DFT results

At the r2SCAN+rVV10 level, a (103)-oriented ottemannite Sn<sub>2</sub>S<sub>3</sub> surface shows a surface formation energy of 0.28 J m⁻².
At the DFT-r2SCAN level, Al<sub>2</sub>MgGeN<sub>4</sub> [I-42m, no. 121] shows a formation enthalpy of -1.15 eV per atom.
According to DFT-HSE06, InSiSe<sub>3</sub> [P-31m, no. 162] has a calculated band gap of 1.64 eV.
At the an independent-particle absorption spectrum (r2SCAN, shifted to HSE06's gap) level, Ga<sub>2</sub>LiKCs<sub>4</sub>F<sub>12</sub> [R-3m, no. 166] shows a calculated absorption onset relative to the band gap of 0.31 eV, a birefringence at 589 nm of 0.001 and an optical constant n at 589 nm of 1.49.
At the r2SCAN+U level, TaNiO<sub>3</sub> [P-1, no. 2] (remark: without scattering by spins) shows a BTE-calculated LTC along the a axis at 300 K using r2SCAN+U of 9.28 W/m·K, a r2SCAN+U phonon thermal conductivity in the b direction at 300 K from the Boltzmann transport equation of 8.79 W/m·K, a κ<sub>L</sub> along c at 300 K (r2SCAN+U, phonon BTE) of 8.90 W/m·K, a maximum directional κ<sub>L</sub> at 300 K from the r2SCAN+U phonon Boltzmann transport equation of 9.89 W/m·K and a directionally averaged isotopically pure lattice thermal conductivity κ<sub>lat</sub> at 300 K from the Boltzmann transport equation with r²SCAN+U of 9.02 W/m·K.
According to DFT-PBEsol, the (130) surface of SrNiIn4 [Cmcm] (no spin) has a surface formation energy of 0.88 J m⁻².
According to DFT-r2SCAN, a (130)-oriented Pb<sub>3</sub>Sr<sub>7</sub>N<sub>2</sub> surface [Pmna, no. 53] has a surface formation energy of 0.76 J m⁻².
According to PBEsol, with the gap widened to HSE06's, AlYN<sub>2</sub> [Pmc2<sub>1</sub>, no. 26] has a high-frequency dielectric constant with the band gap corrected to the HSE06 value of 5.3 and a static dielectric constant with the band gap corrected to the HSE06 value of 12.0.
At the DFT-r2SCAN level, Nb<sub>16</sub>Ba<sub>3</sub>O<sub>23</sub> [Cmmm, no. 65] shows a formation enthalpy of -2.63 eV per atom.
According to r2SCAN+rVV10, a (001)-oriented Tc<sub>2</sub>ULa<sub>2</sub> surface [P4/mbm, no. 127] has a surface formation energy of 0.63 J m⁻².
Experiment gives Ag (fcc, Fm-3m) a work function of 4.3 eV. According to DFT-r2SCAN, a (10-11)-oriented 2H-Ag surface has an E<sub>vac</sub> − E<sub>F</sub> of 4.24 eV.
According to DFT-HSE06, Er<sub>2</sub>Li<sub>2</sub>B<sub>2</sub>SeO<sub>10</sub> [P2<sub>1</sub>/c, no. 14] (remark: 4f levels left out) has a calculated band gap of 4.47 eV.
At the DFT-r2SCAN level, HgCu<sub>2</sub>GeSe<sub>2</sub>S<sub>2</sub> [C2, no. 5] shows a r2SCAN λ<sub>ep</sub> at a hole doping of 0.05 h⁺/atom of 0.141, a r2SCAN ω<sub>ln</sub> for hole doping of 0.05 per atom of 11.2 meV, a r2SCAN-based critical temperature for superconductivity in anisotropic theory under p-type doping of 0.05 holes per atom of 0.0 K and a superconducting critical temperature T<sub>c</sub> at a hole concentration of 0.05 per atom in r2SCAN of 0.0 K.
At the DFT-HSE06 level, scheelite HfGeO<sub>4</sub> shows a formation enthalpy of -2.68 eV per atom.
According to DFT-r2SCAN, CdMg<sub>2</sub>Se<sub>3</sub> [Cc, no. 9] has a r2SCAN-BTE κ<sub>l</sub> ∥ a at 300 K of 6.26 W/m·K, a lattice thermal conductivity along the b axis at 300 K (BTE, r2SCAN) of 5.53 W/m·K, a c-axis κ<sub>lat</sub> at 300 K from first-principles Boltzmann transport (r²SCAN) of 6.07 W/m·K, a phonon mean free path at 50% cumulative lattice thermal conductivity at 300 K (BTE, r2SCAN) of 135.2 nm, a lattice contribution to the thermal conductivity at 300 K (directional average, single isotope per element, r2SCAN + BTE) of 6.02 W/m·K and a τ<sub>4ph</sub>⁻¹/τ<sub>tot</sub>⁻¹ for heat-carrying modes (r2SCAN-BTE, T = 300 K) of 14.4 %.
At the r2SCAN+rVV10, from the optical spectrum level, tetragonal InSm2Ge2 [P4/mbm, no. 127] shows a conduction-electron plasma energy of 3.46 eV.
According to DFT-r2SCAN, the (21-31) surface of ThHg6 [R-3] has an E<sub>vac</sub> − E<sub>F</sub> of 3.96 eV.
At the DFT-r2SCAN level, Al<sub>3</sub>PtMg<sub>3</sub>Ge<sub>2</sub> [P-62m, no. 189] shows a hyperbolic window width ΔE of 0.00 eV, a chroma C* of 6, a CIE 1976 lightness (L*) of 81, a CIELAB red–green component of -2, a b* of 5 and a smallest eigenvalue of the plasma frequency tensor of 3.76 eV.
When RhBr3 (monoclinic, C2/m) is measured, the density is 5.56 g/cm³. According to r2SCAN+U+rVV10, RhBr<sub>3</sub> [Pnma, no. 62] has a mass density of 5.20 g/cm^3 and an energy above the convex hull of competing phases of 55 meV per atom.
According to DFT-r2SCAN, RaAl(BO3)F2 [P-62c] has a mass density of 5.68 g/cm^3, an energy above the convex hull of competing phases of -31 meV per atom and a cohesive energy E<sub>c</sub> of 6.12 eV per atom.
At the r2SCAN+rVV10 level, CdI2-type SnSe<sub>2</sub> shows a B<sub>0</sub> of 33 GPa.
At the r2SCAN, from the optical spectrum level, Hg<sub>5</sub>Ac<sub>2</sub> [Cmcm, no. 63] shows a conduction-electron plasma energy of 3.36 eV.
According to DFT-r2SCAN, Mo12NiSi3 [Pmmm] has a formation enthalpy of -0.24 eV per atom.
According to DFT-r2SCAN, Ni<sub>3</sub>Mo<sub>4</sub> [P6/mmm, no. 191] has a total magnetic moment per atom of 0.22 μ_B/atom.
According to r2SCAN+rVV10, a (20-1)-oriented GeTeSe surface [P2<sub>1</sub>/m, no. 11] has a surface formation energy of 0.29 J m⁻².
According to DFT-r2SCAN, a (310)-oriented Zr<sub>8</sub>O<sub>3</sub>N<sub>2</sub> surface [C2/m, no. 12] has an E<sub>vac</sub> − E<sub>F</sub> of 3.10 eV.
At the DFT-r2SCAN level, a (061)-oriented CuZr<sub>2</sub>Ge<sub>4</sub> surface [Cmcm, no. 63] shows an E<sub>vac</sub> − E<sub>F</sub> of 4.53 eV.
According to r2SCAN+rVV10, In<sub>2</sub>Bi<sub>2</sub>Se<sub>5</sub> [P-3m1, no. 164] (temperature: 300) has a r2SCAN Boltzmann-transport lattice thermal conductivity κ<sub>l</sub> along the best-conducting direction at 300 K of 4.33 W/m·K, a lattice contribution to the thermal conductivity at 300 K (directional average, single isotope per element, r2SCAN + BTE) of 3.08 W/m·K, a τ<sub>4ph</sub>⁻¹/τ<sub>tot</sub>⁻¹ for heat-carrying modes (r2SCAN-BTE, T = 300 K) of 11.0 %, a phonon mean free path at 50% cumulative lattice thermal conductivity at 300 K (BTE, r2SCAN) of 34.4 nm, a r2SCAN-BTE κ<sub>l</sub> ∥ a at 300 K of 4.33 W/m·K and a lattice thermal conductivity along the b axis at 300 K (BTE, r2SCAN) of 4.33 W/m·K.
According to r2SCAN+rVV10, GaSiS<sub>3</sub> [P-31m, no. 162] has a mass density of 3.23 g/cm^3, an energy above the convex hull of competing phases of 107 meV per atom and a cohesive energy E<sub>c</sub> of 4.07 eV per atom.
At the DFT-r2SCAN level, KAsTeO6 [P312] shows a r2SCAN Boltzmann-transport lattice thermal conductivity κ<sub>l</sub> along the best-conducting direction at 300 K of 11.27 W/m·K.
At the DFT-HSE06 level, AlTi2O5 [Cmcm] shows a calculated band gap of 0.40 eV.
According to DFT-r2SCAN, InZn<sub>3</sub>CuS<sub>5</sub> [P1, no. 1] has a r2SCAN-BTE κ<sub>l</sub> ∥ a at 300 K of 12.89 W/m·K, a lattice thermal conductivity along the b axis at 300 K (BTE, r2SCAN) of 11.68 W/m·K, a c-axis κ<sub>lat</sub> at 300 K from first-principles Boltzmann transport (r²SCAN) of 11.19 W/m·K, a phonon mean free path at 50% cumulative lattice thermal conductivity at 300 K (BTE, r2SCAN) of 262.4 nm, a lattice contribution to the thermal conductivity at 300 K (directional average, single isotope per element, r2SCAN + BTE) of 12.07 W/m·K and a τ<sub>4ph</sub>⁻¹/τ<sub>tot</sub>⁻¹ for heat-carrying modes (r2SCAN-BTE, T = 300 K) of 15.9 %.